Task: estimate the r2SCAN result for a La4Te3S(11-20) slab [R-3m] (film 6.5 angstroms in thickness).
Answer: near-Fermi-level density of states (DOS, window half-width ≈ 0.2 eV) 0.581 states/eV per atom

Q: What does HISS give for a Cr8Rh(101) slab [I4/mmm] (film 10.8 angstroms in thickness)?
A: The near-Fermi-level density of states (DOS, window half-width ≈ 0.2 eV) is 0.562 states/eV per atom.

Task: estimate the r2SCAN result for PdNi2Sn4 [R-3m].
Answer: near-Fermi-level density of states (DOS, window half-width ≈ 0.2 eV) 0.329 states/eV per atom

Task: estimate the PBEsol result for a Zr3Ta2AlC2(11-20) slab [P3m1] (film 4.7 angstroms in thickness).
Answer: near-Fermi-level density of states (DOS, window half-width ≈ 0.2 eV) 0.933 states/eV per atom

Task: estimate the LDA result for MgSc4PdCu2 [R-3m].
Answer: near-Fermi-level density of states (DOS, window half-width ≈ 0.2 eV) 0.816 states/eV per atom

Q: What does r²SCAN+D3(BJ) give for ZrTe2 [P63mc]?
A: The near-Fermi-level density of states (DOS, window half-width ≈ 0.2 eV) is 0.256 states/eV per atom.

Q: What does HSE06 give for the (100) surface of Sc2CoSi2 [P4/mbm] (9.1 Å film)?
A: The near-Fermi-level density of states (DOS, window half-width ≈ 0.2 eV) is 0.530 states/eV per atom.

Task: estimate the PBEsol result for a (001) film of RhPt3In (about 8 Å thick ({110} on the underlying tetragonal axes), with Ga for the outermost In).
Answer: near-Fermi-level density of states (DOS, window half-width ≈ 0.2 eV) 1.140 states/eV per atom

Task: estimate the rev-vdW-DF2 result for a LaPtAlSi2(100) slab [I4mm] (film 13.0 angstroms in thickness).
Answer: near-Fermi-level density of states (DOS, window half-width ≈ 0.2 eV) 0.317 states/eV per atom

Q: What does HSE06 give for a VPd2Ag(110) slab [P4/mmm] (film 5.9 angstroms in thickness)?
A: The near-Fermi-level density of states (DOS, window half-width ≈ 0.2 eV) is 0.671 states/eV per atom.

Q: What does rev-vdW-DF2 give for a sheet of Hf2TaTe6 [C2/m] (1 layer)?
A: The near-Fermi-level density of states (DOS, window half-width ≈ 0.2 eV) is 0.468 states/eV per atom.

Q: What does LDA give for a HfRhCuZn(110) slab [F-43m] (film 10.9 angstroms in thickness)?
A: The near-Fermi-level density of states (DOS, window half-width ≈ 0.2 eV) is 0.702 states/eV per atom.